Ba2Co2O5 [I4/mmm] was studied in r2SCAN+U, where its crystal density equals 6.12 g/cc.
In experiments on SnSe (Pnma), the density is 6.179 g/cm³. Within rev-vdW-DF2, tin selenide (SnSe) [P63mc] is found to have a crystal density of 5.63 g/cc and a density of states at the Fermi energy of 0.02 per eV per atom.
CsInS2 [I-4] was studied in PBE, where its V/N equals 33.0 A^3/atom.
Ag2Ba3O5 [Immm] was studied in r2SCAN, where its first-step weight loss due to O2 release equals 1.1 %.
Within r2SCAN+rVV10, Ca3Bi2I6 [R-3m] is found to have a crystal density of 4.91 g/cc, a formation energy with respect to competing phases of 25 meV atom⁻¹ and a cohesive energy per atom of 3.35 eV per atom.
Cl5RbTl4 [Pmn21] was studied in r2SCAN+rVV10, where its enthalpy of formation equals -1.39 eV per atom.
CsOS2V [C2/m] was studied in PBE, where its enthalpy of formation equals -1.41 eV per atom.
BBe5Pd2 [R3m] was studied in r2SCAN, where its enthalpy of formation equals -0.05 eV per atom.
Within r2SCAN, full-Heusler Ru2SiTi is found to have a G of 149 GPa and a modulus of elasticity in tension of 377 GPa.
Within r2SCAN, Cl3FeH4N [Cm] is found to have a maximum magnetic moment on an individual atom of 3.59 μB.
Within r2SCAN, lanthanum cobalt manganite (La2CoMnO6) [P21/m] is found to have a V/N of 11.6 A^3/atom.
Li2SiO3 [C2/c] was studied in HSE06, where its computed lowest direct bandgap equals 7.64 eV.